| formula | space group | system | method | remark | dNN(B–O) at q = +3 [Å] |
|---|---|---|---|---|---|
| inverse spinel Zn2SnO4 | P4_122, #91 | B interstitial defect (B_i) | DD-RSH-CAM | this charge state isn't settled | 1.38 |